Calculated properties

Task: estimate the HSEsol result for As2Ni10PbSi (space group I4/mmm, #139).
Answer: theoretical band gap 0.00 eV

Task: estimate the HSE06 hybrid DFT result for a sheet of PtNb2Te6 (space group C2/m) (2 layers).
Answer: theoretical band gap 0.00 eV

Q: What does GGA-PBEsol give for Cr2Mn3Ta (space group Cmmm, #65)?
A: The theoretical band gap is 0.00 eV.

Task: estimate the N12-SX result for the (11-20) surface of InAl3P2Sb2 (space group R3m) (10.5 Å film).
Answer: theoretical band gap 1.21 eV

Task: estimate the HSE06 hybrid DFT result for the (110) surface of Zr6C5 (space group C2/m) (4.7 Å film).
Answer: theoretical band gap 0.00 eV

Q: What does M06-2X give for CMgN2 (space group I-42d, #122)?
A: The theoretical band gap is 7.38 eV.

Q: What does HSE06+D3(BJ) give for a 2D slab of HfSe8SnTa2 (space group P2/m, #10) (1 layer)?
A: The theoretical band gap is 0.00 eV.

Task: estimate the r2SCAN meta-GGA result for a (110)-oriented BeSb2Sn surface (space group I-42d, #122) (6.4 Å film).
Answer: theoretical band gap 0.00 eV

Task: estimate the HSE06 hybrid DFT result for a (001) film of MgZrN2 (about 11 Å thick ({11-20} on the underlying hexagonal axes), with Cd for the outermost Mg).
Answer: theoretical band gap 2.26 eV

Task: estimate the GW (G₀W₀@r2SCAN) result for a (110)-oriented half-Heusler GeNiTi surface (space group F-43m, #216) (9.9 Å film) (remark: doubtful).
Answer: theoretical band gap 0.42 eV

Q: What does HSE06 hybrid DFT give for a (110)-oriented BiGaZn surface (space group F-43m, #216) (13.9 Å film)?
A: The theoretical band gap is 0.00 eV.

Task: estimate the HISS result for a (100)-oriented BiTi2 surface (space group I4/mmm, #139) (8.1 Å film).
Answer: theoretical band gap 0.00 eV

Task: estimate the HSE06 hybrid DFT result for a (100) film of ScAuAg (about 9 Å thick, with Pd for the outermost Ag).
Answer: theoretical band gap 0.00 eV

Task: estimate the r2SCAN meta-GGA result for the (110) surface of Mo3Cr (space group P4/mmm) (4.3 Å film).
Answer: theoretical band gap 0.00 eV

Q: What does r2SCAN meta-GGA give for As3Ba (space group C2/m, #12)?
A: The theoretical band gap is 0.65 eV.

Q: What does r2SCAN meta-GGA give for Ag4V3 (space group Fmmm, #69)?
A: The theoretical band gap is 0.00 eV.